crystal & space group & case & functional & remark & result \\
\hline
amorphous In-Ga-Zn oxide (In:Ga:Zn = 3:1:2) & - & O atom (neighbours Ga at 1.90 Å (which has 4 O), Zn at 1.98 Å (4 O), In at 2.13 Å (5 O); 1.72 Å from the defect) at an O vacancy (charge +2; the missing O was bonded to 3 In and 1 Ga; nearest metals Ga at 2.2 Å, In at 2.3 Å, In at 2.4 Å, In at 2.5 Å and Zn at 3.2 Å) & r2SCAN ΔSCF & not checked against measurements; a learned potential made the glass; without the cell's charged background, about 0.2 eV higher per unit of positive charge & core-level O 1s binding-energy shift (relative to its element's mean in the defect-free film) 1.00 eV \\
TiN(001)/m-HfO2(010)/TiN(001) stack with 3.7 extra O atoms per nm² & - & O atom (bonded to 1 Ti at 1.93 Å and 2 Hf at 2.13 to 2.25 Å; 3.1 Å from the defect's centre; 2.1 Å into the monoclinic HfO2(010) from the electrode's outer plane) at O on N's site (in the electrode's outer plane) in a stack & r2SCAN ΔSCF & atoms' shifts narrowly missed their lab check; one small model of the interface; the oxide's binding energies are probably too high & core-level O 1s binding energy (from the Fermi level, calibrated to one measured line) 530.37 eV \\
asymmetric 44.4° grain boundary (1 -11 5)/(-1 -1 1) (Σ21) in bcc Mo & - & - & RPBE & not checked against measurements & grain boundary energy 1.95 J/m² \\
OH-covered β-Ga2O3(010) (terminal hydroxyl density 5.8 nm⁻², bridging hydroxyl density 5.8 nm⁻²) & - & Hf atom (in C6H18HfN3; bonded to 3 N, and to 4 O of the surface) of the adsorbed product of the step O-H* + Hf(NMe2)4 → O-Hf(NMe2)3* + HNMe2, coverage 0.73 per nm² & PBEsol ΔSCF on r2SCAN+rVV10 geometries & its lab check passed, but had no case like this; its calibration, in a metal, may not carry over; the product may have lower forms; less sure for a transition metal in a compound & core-level Hf 4f7/2 binding energy (from the vacuum level of the adsorbate-free surface, calibrated to one measured line) 20.10 eV \\
Si0.5Ge0.5(100)-(2×1), with one H on each dimer atom & - & etch step (*Ge)2(*SiH)GeH + HF(g) + H2O(g) → (*Ge)2(*SiH)GeF + H2(g) + H2O(g) (HF replacing H, with H2O as the proton's relay), 1.22 nm² cell & transition-state theory on ωB97M-V//r2SCAN+rVV10 & r2SCAN+rVV10 missed its lab check on barriers; one random arrangement of the alloy & log10 of the rate constant of crossing the barrier in s⁻¹ (from the adsorbed state, 25 °C) -16.7; log10 of the rate constant of crossing the barrier in s⁻¹ (from the adsorbed state, 250 °C) -4.2; log10 of the rate constant of crossing the barrier in s⁻¹ (from the adsorbed state, 600 °C) 2.5 \\
a-InGaZnO (In:Ga:Zn = 1:1:2) & - & In atom (bonded to 6 O; 3.83 Å from the defect) at an O vacancy holding one H (charge -1; as H on metal; the missing O was bonded to 1 Ga and 2 Zn; nearest metals Zn at 1.6 Å, Zn at 1.9 Å, Ga at 2.0 Å, Zn at 2.9 Å and Ga at 3.3 Å) & r2SCAN meta-GGA & such values missed their lab check, which had only other elements; a learned potential made the glass; it may ionize in a larger cell; metals trap two of the electrons, and in HSE06 such forms are almost never as stable as charge +1 & quadrupole coupling C_Q of ¹¹⁵In -162 MHz; field-gradient asymmetry η 0.81 \\
am-In2O3 & - & In atom (bonded to 5 O at 1.99 to 2.34 Å), defect-free, quenched sample 3 & r2SCAN meta-GGA & such values missed their lab check, which had only other elements; a learned potential made the glass & quadrupole coupling C_Q of ¹¹⁵In -327 MHz; field-gradient asymmetry η 0.68 \\
clean anatase TiO2(101) & - & reaction Ti(OCH3)2* + CH3OH(g) → Ti(OCH3)3* + H* (on O) at a top Ti atom (originally bonded to 5 O), 1.55 nm² cell & rev-vdW-DF2//r2SCAN+rVV10 & not checked against measurements; a state may be metastable; the last uptake includes an O atom's return to its site & reaction energy of the ligand's uptake -0.42 eV \\
the gas-phase reaction [VF4]2 → 2 VF4 & - & - & ωB97M(2)//PBE0-D3(BJ) & not checked against measurements; a ground state's spin is unsure & dissociation enthalpy at 298 K 49.9 kJ/mol \\
CH3-terminated amorphous SiO2 (4.1 Si-CH3 nm⁻²) & - & surface Si atom (bonded to 3 O, and to O of the adsorbate; 1.5 Å below the adsorbate-free surface's top heavy atom) beside reacted acetone (turned into C4H9O (with CH3 from the slab, on Si)), coverage 0.69 per nm² & HSE06 ΔSCF on r2SCAN+rVV10 geometries & its lab check passed, but had no case like this; one small patch, and a learned potential made the glass; other products may be lower & core-level Si 2p3/2 binding energy (from the vacuum level of the adsorbate-free surface, calibrated to one measured line) 107.83 eV; core-level Si 2p3/2 binding-energy shift (relative to the substrate's own line) -0.27 eV \\
w-AlN & - & migration of the Mg_Al–V_Al pair, path: the lowest for long-range travel within one plane, charge -4 & DFT (PBEsol) & the pair may not be bound; not checked against measurements & migration barrier 2.17 eV \\
gas-phase dissociative electron attachment e⁻ + WCp(CO)2(NO) → W(CO)2(NO)⁻ + Cp & - & - & ωB97M-V//ωB97X-D3(BJ) & not checked against measurements; a ground state's spin is unsure; spin-contaminated & thermochemical threshold energy at 0 K 4.01 eV \\
gas-phase reaction e + Fe(NO)2 → NO⁺ + Fe(NO) + 2e & - & - & PBE0-D3(BJ)//ωB97X-D3(BJ) & not checked against measurements; a ground state's spin is unsure & thermochemical threshold energy at 0 K 12.02 eV \\
fluorinated rutile SnO2(110) (9.3 F/nm²) & - & reaction Sn(acac)* + F* + Sn(acac)2(g) → Sn(acac)2* + SnF(acac)(g) at a top Sn atom (originally bonded to 5 O and 1 F), 1.29 nm² cell & RPBE//r2SCAN+rVV10 & not checked against measurements; a state may be metastable; sensitive to the slab's thickness & reaction energy of the ligand's uptake 1.70 eV \\
surface dissociation step CH3CH* + * → CH3C* + H* on Co/Si-terminated CoSi(100) & - & - & harmonic transition-state theory on optB88-vdW//rev-vdW-DF2 & the same calculation in rev-vdW-DF2 missed its lab check on barriers & log10 of the forward rate constant in s⁻¹ (200 °C) 7.2; log10 of the forward rate constant in s⁻¹ (300 °C) 8.3; log10 of the forward rate constant in s⁻¹ (400 °C) 9.1; log10 of the backward rate constant in s⁻¹ (300 °C, per site at unit coverages) 9.5 \\
Au & Fm-3m & Au vacancy at an intrinsic stacking fault on the (111) plane, relative to its site in the bulk & RPBE on rescaled r2SCAN geometries (VASP) & not checked against measurements & site energy (1.2 Å from the fault's middle, in hexagonal stacking) 0.044 eV; site energy (3.6 Å from the fault's middle, in cubic stacking) 0.016 eV; site energy (6.0 Å from the fault's middle, in cubic stacking) 0.003 eV \\
H/Si(001)-(2×1), H-covered everywhere but the reaction site & - & reaction H2O(g) → OH* + H* (dissociative adsorption) at neighbouring atoms of two dimers in one row (bare Si and bare Si), 2.36 nm² cell & r2SCAN+rVV10 & not checked against measurements & adsorption energy before reaction (negative if bound) -0.70 eV; reaction energy (from the separated reactants to the product) -2.90 eV \\
a-InGaZnO (In:Ga:Zn = 4:2:3) & - & Zn atom (bonded to 4 O at 1.89 to 2.09 Å), defect-free, quenched sample 1 & HSE06 on r2SCAN geometries & such values missed their lab check; a learned potential made the glass & quadrupole coupling C_Q of ⁶⁷Zn -27.0 MHz \\
sinoite (N2OSi2) & - & nearest-neighbor V_N–H_i pair, in its lowest form at each charge & HSE06 hybrid DFT & not checked against measurements & relaxation volume (charge -2, Fermi level at the valence band top) 3.7 Å³; relaxation volume (charge -2, Fermi level at the conduction band bottom) -14.8 Å³; slope of the formation energy with tensile biaxial strain in the (001) plane (charge -2, Fermi level at the valence band top) 26 meV/%; slope of the formation energy with tensile strain under uniaxial stress along [100] (charge -2, Fermi level at the valence band top) -121 meV/% \\
non-crystalline Ta2O5 with 4.7 surface OH groups per square nanometer & - & reaction O-H* + HfCp2Me2 → O-Hf(C5H5)Me2* + CpH (HfCp2Me2 = bis(cyclopentadienyl)dimethylhafnium), 1.27 nm² cell & rev-vdW-DF2//r2SCAN+rVV10 & not checked against measurements; one patch of a glass that a learned potential made; the slab has a lower form & reaction energy (from the separated reactants to the adsorbed products) -1.20 eV; reaction energy (from the separated reactants to the separated products) -0.49 eV; reaction energy (from the separated reactants to the separated products, with the surface annealed) -0.62 eV; desorption energy of the gaseous product 0.71 eV \\
interstitial fluorine in amorphous indium gallium zinc oxide (In:Ga:Zn = 3:1:1) & - & at a site where it rests at charge -1 as a fluoride ion, with F bonded to In at 2.23 Å, In at 2.35 Å, In at 2.52 Å, Fermi level at the conduction band minimum, against ½F2 & DD-PBE0 & a learned potential made the glass; not checked against measurements; one site in one model & formation energy (charge -1) -3.33 eV \\
SiICH2CHCH2(ads) → SiCH2CHCH2(ads) + I(ads) on Si-terminated NiSi2(111) & - & - & harmonic transition-state theory on RPBE//rev-vdW-DF2 & - & log10 of the forward rate constant in s⁻¹ (200 °C) 10.2; log10 of the forward rate constant in s⁻¹ (300 °C) 10.6; log10 of the forward rate constant in s⁻¹ (400 °C) 10.8; log10 of the backward rate constant in s⁻¹ (300 °C, per site at unit coverages) 10.2 \\
the reaction SiH2SiH2* → 2 SiH2* on Si-terminated MnP-type RhSi(011) (axes b < a < c) & - & - & rev-vdW-DF2 & not checked against measurements & reaction energy (each species adsorbed separately) -0.27 eV \\
S at the (11-23)[1-100] symmetric tilt grain boundary of hcp Ru & - & one solute atom per 0.83 nm² & r2SCAN meta-GGA & this method missed its lab check & segregation energy from a substitutional site in bulk Ru (negative if bound) (most stable site) -2.15 eV \\